{"compound": "Rb2OsF6 (rubidium osmium fluoride)", "space_group": "P-3m1", "method": "r2SCAN meta-GGA", "average volume per atom [Å³ per atom]": 16.4}
{"compound": "Au1 O1 Sb1 Sc4", "space_group": "Cmcm", "method": "r2SCAN meta-GGA", "interband imaginary permittivity ε″ at 0.5 eV": 32, "interband imaginary permittivity ε″ at 0.75 eV": 46, "interband imaginary permittivity ε″ at 1 eV": 36, "interband imaginary permittivity ε″ at 1.25 eV": 28, "interband imaginary permittivity ε″ at 1.5 eV": 22, "interband imaginary permittivity ε″ at 2 eV": 12}